Calculated properties

r2SCAN gives an O atom (bonded to 2 Ga and 1 Zn; 2.90 Å from the defect) at an O vacancy (charge 0; the missing O was bonded to 2 In and 1 Ga; nearest metals In at 1.0 Å, In at 2.2 Å, Ga at 2.9 Å, Ga at 3.4 Å and Zn at 3.7 Å) in amorphous InGaZnO4 (cooled at 270 K/ps) (remark: not checked against measurements; a learned potential made the glass; the structure isn't a minimum in HSE06; with the core hole its sign may differ) an initial-state O 1s binding-energy shift (relative to its element's mean in the defect-free film) of -0.17 eV and an initial-state O 1s binding-energy shift (relative to the same atom without the defect) of -0.29 eV.

r2SCAN predicts that an O atom (bonded to 2 In and 2 Ga; 3.44 Å from the defect) at interstitial H (charge +1; as a hydroxyl; nearest metals In at 2.6 Å, Ga at 2.8 Å, In at 2.8 Å, Ga at 3.0 Å and Ga at 3.0 Å) in amorphous In-Ga oxide (In:Ga = 1:1) (remark: not checked against measurements; a learned potential made the glass; without the cell's charged background, about 0.2 eV higher per unit of positive charge; with the core hole its sign may differ) has an initial-state O 1s binding-energy shift (relative to its element's mean in the defect-free film) of 0.49 eV and an initial-state O 1s binding-energy shift (relative to the same atom without the defect) of -0.05 eV.

r2SCAN predicts that an O atom (bonded to 2 In, 1 Ga and 1 Zn; 2.89 Å from the defect) at interstitial H (charge -1; as H on metal; nearest metals Zn at 1.7 Å, In at 1.9 Å, In at 3.0 Å, In at 3.3 Å and Ga at 3.4 Å) in amorphous In-Ga-Zn oxide (In:Ga:Zn = 3:1:1) (remark: not checked against measurements; a learned potential made the glass; usually not the lowest form at this charge; without the cell's charged background, about 0.2 eV higher per unit of positive charge; with the core hole its sign may differ) has an initial-state O 1s binding-energy shift (relative to its element's mean in the defect-free film) of 0.44 eV and an initial-state O 1s binding-energy shift (relative to the same atom without the defect) of 0.01 eV.

r2SCAN predicts that an O atom (bonded to 1 In and 3 Zn; 3.67 Å from the defect) at an O vacancy (charge 0; the missing O was bonded to 2 In, 1 Ga and 1 Zn; nearest metals Ga at 1.8 Å, In at 2.1 Å, In at 2.1 Å, Zn at 2.5 Å and Ga at 3.5 Å) in amorphous 5:1:3 indium-gallium-zinc oxide (remark: not checked against measurements; a learned potential made the glass; with the core hole its sign may differ) has an initial-state O 1s binding-energy shift (relative to its element's mean in the defect-free film) of 0.26 eV and an initial-state O 1s binding-energy shift (relative to the same atom without the defect) of 0.16 eV.